Simulation summary

Na3GaSiO5 (Pna2_1) was studied in r²SCAN, where its density equals 3.17 g/cm³, its energy above competing phases equals 3 meV/atom and its cohesive energy equals 4.85 eV/atom.
TaVH2Se4 (P-6m2) was studied in HSE06, where its calculated band gap equals 1.58 eV.
Within r²SCAN, LiZrIrSn (F-43m) is found to have a net magnetic moment of 0.00 μB per atom.
Within PBEsol against the same mixture, Sr2Hf2Ta2O11 (P-1) (compare: mixture) is found to have an energy in PBEsol above the mixture of its competing phases of 25 meV per atom.
fergusonite LaNbO4 (C2/c) was studied in r²SCAN, where its density equals 5.85 g/cm³, its energy above competing phases equals -84 meV/atom and its cohesive energy equals 7.05 eV/atom. When it is measured, the density is 5.906 g/cm³ (monoclinic, powder, X-ray density, XRD unit cell).
Within r²SCAN, Rb2CoVCl6 (Pnnm) is found to have a density of 3.25 g/cm³, an energy above competing phases of -27 meV/atom and a cohesive energy of 3.66 eV/atom.
BaCrSe3 (P6_3/mmc) was studied in r²SCAN, where its volume equals 25.3 Å³ per atom.
Be2CoMnO4 (I-4) was studied in r²SCAN, where its largest atomic moment equals 3.82 μB, its magnetisation equals 0.32 T and its lead of parallel spins over the best other order equals -222.4 meV per magnetic atom.
LiBF4 (lithium fluoroborate) (I4_1/a) was studied in r²SCAN, where its calculated band gap equals 9.49 eV.
Cu2Si2O5 (P-1) was studied in r²SCAN, where its formation energy equals -2.08 eV per atom.
Within r²SCAN+D4, Sb4H3Cl9 (Pm) (remark: without LO-TO splitting) is found to have a highest zone-center phonon frequency of 1920 cm⁻¹.
Within HSE06, HgHf(PO4)2 (C2/m) is found to have a volume of 15.7 Å³ per atom.
Within r²SCAN+rVV10, orthorhombic-II zirconium oxide is found to have a formation energy of -3.74 eV per atom. In experiments on ZrO2 (monoclinic, P21/c), the formation enthalpy is -1100.6 kJ/mol (298 K).
Na2S (disodium sulfide) (P6_3/mmc) was studied in r²SCAN+rVV10, where its net magnetic moment equals 0.00 μB per atom.
Within r²SCAN, NaRhTe2 (R-3m) is found to have a net magnetic moment of 0.00 μB per atom.
Mo2RuB2 (P4/mbm) was studied in r²SCAN, where its volume equals 11.1 Å³ per atom.